Simulation summary

With r2SCAN+rVV10, we obtain for the reaction O-Zr(NMe2)3* + NH3 → O-Zr(NH2)(NMe2)2* + HNMe2 (co-reactant's ligand exchange; following O-H* + Zr(NMe2)4 → O-Zr(NMe2)3* + HNMe2; the grafted Zr is bonded to one O and one OH of the surface) on α-cristobalite SiO₂(101) with 4.9 single Si-OH groups per nm² (1.63 nm² cell) (remark: this method missed its lab check on barriers; a barrierless path may exist; a lower path may exist) an activation barrier (from the adsorbed state) of 1.09 eV and a transition-state energy (relative to the separated reactants) of 0.33 eV.